B₆Sb₅P [#157] (+4.5% shear strain between [11-20] and [0001]) was studied in DFT (PBEsol) (remark: doubtful), where its average high-frequency dielectric constant equals 11.27 and its mean long-wavelength refractive index equals 3.357. Cs₂Cd₂F₄BrCl [#107] (on the lattice of Rb2Cd2F4BrCl) was studied in DFT (r2SCAN), where its mean NN distance equals 2.401 Å and its average of the 4 shortest interatomic distances from the Cs site equals 2.902 Å. Within DFT (r2SCAN), Nb₃W₅ [#229] (on the lattice of V3W5) is found to have a lowest zone-centre optic mode frequency (negative when imaginary) of 167.4 cm^-1. Within PET-OMAD-S (machine-learned potential), Sr₃Ag₂Mg₂P₄ [#164] (+2% biaxial strain in the (10-10) plane) (remark: without LO-TO splitting) is found to have an ω_max(Γ) of 314 cm^-1. BeAl2SiAs4 [I-42m] was studied in DFT (r2SCAN), where its ε(0) equals 10.6. Within MACE-MPA-0 (machine-learned potential), InBiTe2 [R3m] is found to have a mean atomic volume of 35.8 Å^3/atom. Within PBEsol on HSE06 bands + spin-orbit coupling, AlBN2 [Pm] (+0.75% biaxial strain in the (100) plane) is found to have a 300 K electron mobility averaged over x, y and z of 135.4 cm² V⁻¹ s⁻¹ and an average electron mobility in the strained plane at 300 K of 158.4 cm² V⁻¹ s⁻¹. Co₂Pd₃Pt₃ [#69] was studied in hybrid DFT (HSE06), where its calculated bandgap energy equals 0.00 eV.